Simulation summary

- LaScNb2O8 (I-4): PBE (remark: doubtful) hole mass (harmonic mean over directions) 1.786 m_e
- CsKY2Cd2N4 (I-42m): PBEsol (remark: doubtful: the gap is so narrow that the bands may be inverted) hole mass (harmonic mean over directions) 1.730 m_e
- 3R-MoS2 (R3m), sheet, 1 layer: PBE+D2 hole mass (harmonic mean over directions) 0.579 m_e
- sodium tantalum niobium oxide Na2TaNbO6 (R3): PBE (remark: doubtful) hole mass (harmonic mean over directions) 3.394 m_e